Within r2SCAN+U, Mg2HgNi3O6 in R-3m is found to have a bulk modulus B0 of 169 GPa.